- CaRh2Si2 in I4/mmm, (100) surface, 8.1 Å film: r2SCAN density of states within about 0.2 eV of the Fermi level 0.400 states/eV per atom
- IrNi3Se8 in P-3m1, trigonal, sheet, 1-layer-thick film: r2SCAN+rVV10 density of states within about 0.2 eV of the Fermi level 0.531 states/eV per atom
- (101)-oriented LaY4Al5 surface in P4/mmm, tetragonal, 10.6 Å thick film: v2-sregTM density of states within about 0.2 eV of the Fermi level 0.723 states/eV per atom
- (001)-oriented ZrCoGe surface in P4/nmm, tetragonal, 12.8 Å thick film: TM density of states within about 0.2 eV of the Fermi level 0.783 states/eV per atom